DFT results

hexagonal ScTlS2(11-20) (P63/mmc, no. 194), slab thickness = 5.6 Å
functional: r2SCAN
surface energy: 0.7 J/m2